formula  system  method  remark  result
bare amorphous InGaZnO4  surface Zn atom (bonded to 3 O, and to F of the adsorbate; 1.6 Å below the adsorbate-free surface's top heavy atom) beside intact adsorbed BF3, coverage 0.86 per nm²  r2SCAN ΔSCF on r2SCAN+rVV10 geometries  its lab check passed, but had no case like this; one small patch, and a learned potential made the glass  XPS chemical shift of Zn 2p3/2 from the substrate component 0.51 eV; Zn 2p3/2 initial-state shift vs. the substrate line 0.11 eV; final-state component of the Zn 2p3/2 CLS (referenced to the substrate line) 0.40 eV
(0001)-oriented wurtzite-phase ZnO, surface-hydroxylated to 5.6 bridging OH groups/nm²  surface Zn atom (bonded to 3 O, and to O of the adsorbate; 1.2 Å below the adsorbate-free surface's top heavy atom) beside the adsorbed product of the step O-ZnEt* + H2O → O-Zn(OH)* + C2H6 (earlier: ZnEt2 binds at O-H and loses Et as C2H6), θ = 0.92 nm⁻²  PBEsol ΔSCF on r2SCAN+rVV10 geometries  its lab check passed, but had no case like this; the slab has an unscreened polarization field; the slab's own field lowers the top's lines by roughly 0.2 eV against the substrate's; the product may have lower forms  XPS chemical shift of Zn 2p3/2 from the substrate component 0.09 eV